Simulation summary

Within r2SCAN, the Ta-H pair (Ta on Mo's site and interstitial H) in Mo (Im-3m) (108-site supercell, 1.90 Å apart, sharing 2 host neighbours, H beside 3 Mo) is found to have a V<sub>rel</sub>(pair) − ΣV_rel(isolated defects) of 0.0 Å3, a maximum displacement d<sub>max</sub> of the host atoms of 0.09 Å, a q<sub>Bader</sub>(Ta) of 0.68 e, a closest Ta-Mo contact of 2.73 Å, a displacement of Ta from the ideal lattice site of 0.05 Å and a q<sub>Bader</sub>(H) of -0.56 e.